First-principles data

| Crystal | Space group | Functional | Remark | ΔE relative to the Immm configuration [meV atom⁻¹] |
|---|---|---|---|---|
| GeSi3O8 | Pmmm | DFT (PBE) | doubtful: it includes the strain energy of another functional's geometry | 10.31 |
| SiGe3O8 | Cmmm | SevenNet-l3i5 (machine-learned potential) | - | -1.783 |